Simulation summary

| compound | space group | system | functional | result |
|---|---|---|---|---|
| Ca2As2O7 (calcium pyroarsenate) | Imma | - | G0W0@r2SCAN (with r2SCAN's spin-orbit coupling added) | computed direct bandgap Eg,dir (G0W0 with SOC) 4.18 eV; computed G₀W₀+SOC gap difference Eg(direct) − Eg(fundamental) 0.32 eV |
| NaCl-type thallium(I) bromide | - | - | DFT-r2SCAN | computed Kane energy parameter of the lowest vertical band-to-band transition 1.33 eV |
| MgTbB5O10 | P21/c | - | DFT-r2SCAN | degree of cancellation of the positive thermal expansivity contribution by negative-γ phonon modes at room temperature (r2SCAN meta-GGA) 0.00 %; r2SCAN full-QHA average linear CTE at room temperature 5.3 ppm/°C; largest principal thermal expansion coefficient at room temperature calculated with r2SCAN 6.2 ppm/°C; r²SCAN coefficient of thermal expansion along the direction of lowest expansion at room temperature 4.0 ppm/°C; coefficient of linear thermal expansion α along the lowest-expansion axis (300 K, r²SCAN) 4.0 ppm/°C |
| Cu5CdSn2Te4Se4 | P-42m | (001) surface | DFT-r2SCAN | surface energy per unit area 0.4 J/m² |
| YSbO4 | C2/c | - | DFT-r2SCAN | volume 12 Å^3/atom |
| ThBi2O4F2 | C2/c | - | DFT-r2SCAN | magnetic moment per atom 0.0 μB per atom |
| ZnAs2 | P21/c | wavelength: 850, thickness: 600, diameter: 5, bias: 1.2, gap: G0W0, bands: hse06 | G0W0@r2SCAN, with r2SCAN's spin-orbit correction | computed band gap energy Eg of the photodiode material 0.99 eV |
| MgP8N14 | Cmcm | temperature: 300 | Boltzmann equation in r2SCAN | mode-averaged phonon linewidth normalized by frequency at room temperature with the r2SCAN meta-GGA 1.0 %; wave-like tunneling fraction of the lattice thermal conductivity at room temperature from the Boltzmann transport equation with r2SCAN 3.45 % |